1. Al7P5Sb2 (R3m): PET-OMat-S (machine-learned potential) formation enthalpy -0.42 eV per atom
2. GaSbSe4 (P-42c): r²SCAN (remark: doubtful: it includes the strain energy of another functional's geometry) formation enthalpy -0.33 eV per atom
3. LaFBr2 (P63/mmc): PET-MAD-S 1.6+D3(BJ) (machine-learned potential) formation enthalpy -3.20 eV per atom
4. SnCs2Cl3I (I4mm): GGA-PBEsol formation enthalpy -1.57 eV per atom
5. ZrMg2GeN4 (Pmn2_1): GGA-PBEsol formation enthalpy -0.96 eV per atom
6. PbPt3Ti3Si2 (Imm2): PET-OMat-S (machine-learned potential) formation enthalpy -0.79 eV per atom
7. Ag2GeS2Te (Imm2): GGA-PBEsol formation enthalpy -0.16 eV per atom
8. CaAg2TiS4 (I-4): r²SCAN formation enthalpy -1.16 eV per atom
9. In3AuNi2 (Cmmm): MACE-MPA-0 (machine-learned potential) formation enthalpy -0.18 eV per atom
10. Ag8Au3Cu (C2/m): MACE-MPA-0 (machine-learned potential) formation enthalpy -0.01 eV per atom
11. Mg2Hg2Sr (I4/mmm): GGA-PBEsol formation enthalpy -0.42 eV per atom
12. NbBiO4 (I4_1/a): MS-B86bl formation enthalpy -1.98 eV per atom
13. Cd3CaF8 (Pm-3m): r²SCAN formation enthalpy -2.93 eV per atom
14. AgSCO3F3 (R-3): rVV10 formation enthalpy -1.26 eV per atom
15. Ag5Pt3 (R-3m): optB88-vdW formation enthalpy -0.03 eV per atom
16. NbVN2 (Pmc21): MS1 (remark: doubtful: it includes the strain energy of another functional's geometry) formation enthalpy -1.12 eV per atom
17. Ni2CeLaO6 (R32): r²SCAN (remark: doubtful: the cells may be in different spin or electronic states, so their differences needn't come from the stated change) formation enthalpy -2.45 eV per atom
18. Al3GaSc2N6 (P3m1): LDA (remark: doubtful: it includes the strain energy of another functional's geometry) formation enthalpy -1.62 eV per atom
19. AuAg2Pd3O6 (P2/m): HSE formation enthalpy -0.24 eV per atom
20. Sc2InGaN4 (P2/m): HSE formation enthalpy -0.97 eV per atom
21. KSbTe2 (R-3m): r²SCAN formation enthalpy -0.61 eV per atom
22. Hf2TiNbN4 (P3m1): rev-vdW-DF2 (remark: doubtful: it includes the strain energy of another functional's geometry) formation enthalpy -1.83 eV per atom
23. Bi2HgCdAs2 (Pm): HSE formation enthalpy 0.07 eV per atom
24. AlMgGa4Ni6 (I4/mmm): vdW-DF2 (remark: doubtful: it includes the strain energy of another functional's geometry) formation enthalpy -0.15 eV per atom
25. Ru2MnHf (P4/mmm): r2SCAN-L (remark: doubtful: it includes the strain energy of another functional's geometry) formation enthalpy -0.45 eV per atom
26. Mo2SrO4 (I4_1/amd): HSE formation enthalpy -2.01 eV per atom
27. TiSn2Se4S2 (C2/m): r²SCAN (remark: doubtful: it includes the strain energy of another functional's geometry) formation enthalpy -0.71 eV per atom
28. MgHgSiGeP4 (I-4): PET-MAD-S 1.6+D3(BJ) (machine-learned potential) formation enthalpy -0.27 eV per atom
29. Pb3Sb2S4Te2 (R-3m): LDA formation enthalpy -0.43 eV per atom
30. Sn2GeSi (I2_12_12_1): LDA (remark: doubtful: it includes the strain energy of another functional's geometry) formation enthalpy 0.09 eV per atom
31. Nb2VRh (P4/mmm): PET-OMat-S (machine-learned potential) formation enthalpy -0.23 eV per atom
32. Au6PdCd (I4/mmm): LDA (remark: doubtful: it includes the strain energy of another functional's geometry) formation enthalpy -0.10 eV per atom